Q: What does HSE give for Li15Lu16AuO32 (P1)?
A: The formation energy is -2.96 eV/atom.

Q: What does r²SCAN+U+rVV10 give for Li2MnCl4 (Cmmm, no. 65)?
A: The formation energy is -1.88 eV/atom.

Q: What does r²SCAN+rVV10 give for CsLaTc2O6 (Fm-3m, no. 225)?
A: The formation energy is -2.17 eV/atom.

Task: estimate the HSE result for Pb2CdO2Cl2 (C2/m, no. 12).
Answer: formation energy -1.22 eV/atom

Q: What does GGA-PBE give for PuScNi3Ga (P-3m1, no. 164)?
A: The formation energy is -0.48 eV/atom.

Task: estimate the r²SCAN result for Rb2HgZnF6 (Fm-3m, no. 225).
Answer: formation energy -2.50 eV/atom

Q: What does r²SCAN+U give for ZnCoAl4O8 (F-43m, no. 216)?
A: The formation energy is -2.91 eV/atom.

Task: estimate the r²SCAN result for BaCu2Sn2 (P4/nmm, no. 129).
Answer: formation energy -0.35 eV/atom